Task: estimate the scalar-relativistic ωB97M-V result for a two-atom system of uncharged Ga and Ru in free space (lowest electronic state found, head-on collision, by centre-of-mass energy) (remark: not checked against measurements).
Answer: classical turning point at 1 eV 1.792 Å, classical turning point at 3 eV 1.705 Å, classical turning point at 10 eV 1.545 Å, classical turning point at 30 eV 1.339 Å, classical turning point at 100 eV 1.079 Å and classical turning point at 300 eV 0.841 Å

Q: What does HSE06 on r2SCAN geometries give for an O atom (bonded to 2 In and 2 Ga; 3.84 Å from the defect) at interstitial H (charge +1; as a hydroxyl; nearest metals Ga at 2.3 Å, Zn at 2.6 Å, In at 2.8 Å, In at 2.9 Å and In at 3.0 Å) in glassy InGaZnO4 (remark: such values missed their lab check; a learned potential made the glass; includes a lasting rearrangement of the glass)?
A: The C_Q (e²qQ/h) of ¹⁷O is -3.31 MHz.

Task: estimate the r2SCAN with semicore states result for an In atom (bonded to 5 O at 2.13 to 2.22 Å) in amorphous In-Ga-Zn oxide (In:Ga:Zn = 2:1:1) (defect-free, quenched sample 7) (remark: such values missed their lab check, which had only other elements; a learned potential made the glass).
Answer: QCC C_Q for In-115 301 MHz

Task: estimate the B2GP-PLYP-D3(BJ)//ωB97X-D3(BJ) result for gaseous OsMe (name: methylosmium) (remark: not checked against measurements; spin-contaminated).
Answer: EA_vert 0.95 eV

Task: estimate the PBEsol on rescaled r2SCAN geometries result for a free-standing 4.95 nm thick (111) film of Al3Sc (Pm-3m) (21 atomic layers, 300 K, current along [1-21]) (remark: not checked against measurements).
Answer: ballistic conductance per unit width at E − E_F = -0.2 eV 27.7 G₀/nm, ballistic conductance per unit width at E − E_F = -0.1 eV 26.4 G₀/nm, ballistic conductance per unit width at E − E_F = +0.1 eV 24.4 G₀/nm and ballistic conductance per unit width at E − E_F = +0.2 eV 24.3 G₀/nm

Q: What does ωB97M-V//ωB97X-D3(BJ) give for the gas-phase dissociative ionization e⁻ + TaH2Cl2 → TaHCl2 + H⁺ + 2 e⁻ (remark: not checked against measurements)?
A: The thermochemical threshold at 0 K is 16.46 eV.

Task: estimate the r2SCAN on r2SCAN+rVV10 geometries result for a C atom (bonded to 3 H and C; C-C 1.53 Å; one of 2 alike) of intact adsorbed AlEt3 on bare CoSi2(111) slab whose topmost trilayer is Si–Co–Si (coverage 0.91 per nm²) (remark: at best metastable, as a reacted form is lower).
Answer: C Bader charge (ground state) 0.02 e, q_Bader(C) with the core hole (hole charge included) -1.08 e, screening electrons gained by the adsorbate with the core hole (Bader count, which overstates charge transfer) 0.35 and CLS_max − CLS_min for C 1s over like atoms (initial state) 0.22 eV

Task: estimate the DFT (PBEsol) result for perovskite-type CaTiO3 in which hafnium replaces 5 of the titanium atoms in 8 formula units (one quasi-random cell, stress-free, space group P1) (remark: not checked against measurements).
Answer: lowest zone-center optical phonon frequency of the 40-atom cell without LO-TO splitting 75 cm^-1 and highest optic-mode wavenumber at the Brillouin-zone centre (cell of 40 atoms, LO–TO splitting omitted) 805 cm^-1

Q: What does r2SCAN meta-GGA give for C at the Σ3 (110) twist grain boundary in bcc Mo (1.19 solute atoms per nm²) (remark: this method missed its lab check)?
A: The segregation energy at the most stable site, relative to the most stable site in bulk Mo (negative = bound) is -1.27 eV.

Q: What does r2SCAN-D4/SMD//B3LYP-D4 give for aqueous-phase scission of the indium–oxygen bond in In(OH)F(H2O)-OIn(OH)2(H2O) (a molecular model for In2O3) by H2O2 (whose oxygen–oxygen bond stays intact) (3 further explicit waters, etchant at 1 mol/L, a path on which the metal first binds the new group) (remark: this method missed its lab check; the metal has fewer neighbors than in many solids, so may react far more easily than its film; the metal may hold too few waters; ωB97M-V's barriers on metals are below measured ones; forms with a further bridge, which can be much lower, were left out)?
A: The Gibbs free energy barrier at 25 °C (largest rise from the reactants or any preceding minimum) is 45.7 kJ/mol and the log10 k (Eyring, per bond, k in s⁻¹, 25 °C, 1 M etchant) is 4.8.

Q: What does r2SCAN meta-GGA give for Cu substituting for Si at the Σ19 (331)[1-10] symmetric tilt grain boundary in diamond-cubic Si (most stable site, charge 0, one solute atom per 0.97 nm²)?
A: The minimum Cu-Si distance from the solute is 2.28 Å, the q_Bader of the Cu solute is -0.36 e, the Hirshfeld magnetic moment on the Cu solute atom is 0.10 μB and the site volume of the Cu solute from Voronoi tessellation is 19.2 Å3.

Task: estimate the PBE0-D3(BJ)//ωB97X-D3(BJ) result for the gas-phase dissociative electron attachment e⁻ + Co(MeCp)(CO)2 → Co(MeCp)(CO)⁻ + CO (remark: not checked against measurements; the double hybrid and the other functionals disagree).
Answer: thermochemical threshold at 0 K 0.63 eV

Task: estimate the scalar-relativistic MP2 result for a two-atom system of uncharged Mg and Ar in free space (lowest electronic state found, relative to the separate atoms) (remark: not checked against measurements).
Answer: potential energy of interaction with the atoms 2.6 Å apart 0.520 eV, potential energy of interaction with the atoms 2.8 Å apart 0.328 eV, potential energy of interaction with the atoms 3 Å apart 0.199 eV, potential energy of interaction with the atoms 3.25 Å apart 0.099 eV, potential energy of interaction with the atoms 3.5 Å apart 0.042 eV and potential energy of interaction with the atoms 3.75 Å apart 0.012 eV

Task: estimate the HSE06 on r2SCAN+rVV10 geometries result for antipolar orthorhombic (Pbca) ZrO2 doped with 9.38 cat.% Ca, charge-compensated by oxygen vacancies on 4.69% of the O sites (stress-free, one quasi-random Zr29Ca3O61 cell) (remark: not checked against measurements).
Answer: calculated energy gap (counting any defect levels) 5.30 eV

Q: What does harmonic transition-state theory on optB88-vdW//rev-vdW-DF2 give for the reaction CH2C(OH)CHCO* → CH2C(O)CHCO* + H* on Ni(111) (remark: the same calculation in rev-vdW-DF2 missed its lab check on barriers)?
A: The lg(k_fwd/s⁻¹) at 200 °C is 7.1, the lg(k_fwd/s⁻¹) at 300 °C is 8.1, the lg(k_fwd/s⁻¹) at 400 °C is 8.8, the 300 °C reverse rate constant per site at unit coverages, log10(k/s⁻¹) is 4.9 and the log10 of the reactive sticking coefficient at 300 °C is 0.0.

Task: estimate the r2SCAN meta-GGA result for oxygen vacancy (V_O) close to the interface between amorphous Al2O3 and amorphous InGa3Zn2O8 (2.6 Å into the amorphous InGa3Zn2O8 from interface 1, total charge +1, reaction: H in the O vacancy → the vacancy + H on a nearby anion) (remark: one path at one site in one model; the products have a lower arrangement; not checked against measurements).
Answer: activation energy for the reverse reaction, E_a,r 0.80 eV and total-energy change from initial to final state 0.10 eV

Task: estimate the r2SCAN meta-GGA result for an iridium-for-tin substitution in rutile O2Sn.
Answer: nearest-neighbour Ir–O distance, charge state 0 1.99 Å and Ir dopant offset from the lattice site at q = 0 0.01 Å

Q: What does HSE06 ΔSCF on r2SCAN+rVV10 geometries give for an F atom (bonded to W; one of 6 alike) of intact adsorbed WF6 on (0001)-oriented β-Si3N4 with surface concentrations of 6.0 × 10¹⁴ NH2/cm² and 6.0 × 10¹⁴ NH/cm² (coverage 0.67 per nm²) (remark: not checked against measurements; less sure, as electrons probably drifted into a level that the hole pulls down)?
A: The E_B(F 1s) − E_B(F 1s, F bonded to W in WF6 gas) is -3.80 eV.

Q: What does r2SCAN+rVV10 give for Al0.75Sc0.25N:La (16.7 cat%), layered hexagonal structure with the layers fixed flat (clamped to the wurtzite phase's (0001) plane at +2% biaxial strain, one quasi-random Al28Sc12La8N48 cell)?
A: The mean Bader charge on Al atoms is 2.48 e, the mean Bader charge on La atoms is 1.78 e, the mean Bader charge on Sc atoms is 1.86 e and the mean Bader charge on N atoms is -2.21 e.

Task: estimate the r2SCAN on HSE06 geometries result for a ruthenium-for-hafnium substitution in monoclinic HfO2 (P21/c, no. 14) (charge 0, spin 1, about C1 symmetry, nucleus: O with 1 Ru at 1.95 Å and 2 Hf at 2.07 to 2.09 Å, 1.95 Å from the atom with the most spin) (remark: in a test radical the isotropic part was over 25% off the all-electron value).
Answer: ¹⁷O isotropic hyperfine coupling constant -3.90 MHz and b(¹⁷O) in A∥ = a + 2b -4.61 MHz

Task: estimate the HSE06 on r2SCAN geometries result for a Ga atom (bonded to 6 O at 1.92 to 2.32 Å) in amorphous In-Ga oxide (In:Ga = 1:5) (defect-free, quenched sample 2) (remark: such values missed their lab check; a learned potential made the glass).
Answer: quadrupole interaction constant C_Q of the ⁷¹Ga nucleus -9.8 MHz

Q: What does PBEsol ΔSCF on r2SCAN+rVV10 geometries give for a C atom (bonded to H and 2 C, and to Ru of the surface) of intact adsorbed acetylacetone (enol) on adsorbate-free Ru (0001) facet (coverage 0.99 per nm²) (remark: not checked against measurements)?
A: The core-level C 1s binding-energy shift (relative to C bonded to H and 2 C in gaseous Hacac, after adding the adsorbate-free surface's work function) is -0.56 eV.

Task: estimate the rev-vdW-DF2//PBE0-D3(BJ) result for the gas-phase reaction Ir(MeCp)(cod) → Ir(MeCp) + cod (cod: 1,5-cyclooctadiene) (remark: not checked against measurements).
Answer: molar reaction enthalpy at 298 K 494.9 kJ/mol

Q: What does r2SCAN meta-GGA give for a Zn atom (bonded to 3 O at 1.85 to 1.93 Å) in a-In–Ga–Zn–O with cation ratio In:Ga:Zn = 1:1:2 (defect-free, quenched sample 1) (remark: such values missed their lab check; a learned potential made the glass)?
A: The C_Q(⁶⁷Zn) is 51.7 MHz and the asymmetry parameter of the nuclear quadrupole interaction is 0.41.

Task: estimate the DD-RSH-CAM result for substitutional rhenium in diamond-cubic Ge.
Answer: nearest-neighbour Re–Ge distance, charge state 0 2.42 Å, Re dopant offset from the lattice site at q = 0 0.08 Å, nearest-neighbour Re–Ge distance, charge state -1 2.38 Å and Re dopant offset from the lattice site at q = -1 0.02 Å

Q: What does DFT (PBEsol) give for the step along [1-10] on the (110) surface of Ta (Im-3m, no. 229) (unreconstructed, one layer high, from the vicinal (3 3 -2) surface with terraces 4.9 Å wide, for the Ta atom with 7 neighbours within 3.41 Å)?
A: The displacement u_⊥ from the bulk lattice site (normal to the vicinal plane, positive outwards) is -0.33 Å, the average change from bulk in the lengths of bonds to neighboring atoms is -4.8 % and the occupied d-band center relative to the Fermi level is -1.44 eV.

Task: estimate the rev-vdW-DF2 on r2SCAN+rVV10 geometries result for one NO molecule in a-Si:H with 10 at.% H (H12Si108 model) (at one cell's lowest site, centred 2.51 Å from the nearest atom of the undisturbed glass, closest contact N to H 2.36 Å) (remark: not checked against measurements; a learned potential made the glass; the search can miss sites where the gas takes an electron or reacts; for the intact gas, which may also react with the glass).
Answer: solution energy (relative to the free gas, negative if bound) -0.29 eV

Q: What does RPBE-D3//r2SCAN+rVV10 give for NEt3 adsorbed on amorphous SiO2 with 2.1 OSiMe3 and 2.1 OH per nm² (coverage 0.69 per nm², intact) (remark: not checked against measurements; one small patch, and a learned potential made the glass; the surface is metastable, as it has a lower form)?
A: The adsorption energy, defined as E(adsorbate/surface) − E(surface) − E(free adsorbate) is -0.58 eV.

Q: What does optB88-vdW//rev-vdW-DF2 give for the reaction Mo(N(CH3)2)2(NH3)* → Mo(N(CH3)2)(NH3)* + N(CH3)2* on Mo/N-terminated β-Mo2N(001) (remark: the same calculation in rev-vdW-DF2 missed its lab check)?
A: The E_TS − E_IS, with the adsorbed reactant as initial state is 1.13 eV.

Q: What does r2SCAN+rVV10 give for the band of the rock of OH2 bonded to Zr (mixed with the wag of OH2 bonded to Zr; bend of OH bonded to two Zr; one mode per cell) on hydroxylated (-111)-oriented monoclinic ZrO2 surface with 2.3 × 10¹⁴ terminal OH, 2.3 × 10¹⁴ bridging OH and 2.3 × 10¹⁴ H2O per cm² (1.3 nm² cell) (remark: not checked against measurements)?
A: The I_IR per cell (E ⊥ surface) is 76 km/mol.

Q: What does PBE0-D3(BJ)//ωB97X-D3(BJ) give for gaseous AsH2Me (name: methylarsine)?
A: The first vertical ionization energy is 9.57 eV and the first adiabatic ionization energy is 8.91 eV.

Q: What does rev-vdW-DF2 give for the formation of Al(N(CH3)2)* and Cl* from Al(N(CH3)2)Cl* on the Al-terminated (110) facet of Al3Ta (remark: this method missed its lab check; the top lies below the separated reactants or products)?
A: The E_TS − E_IS, with the adsorbed reactant as initial state is 0.70 eV.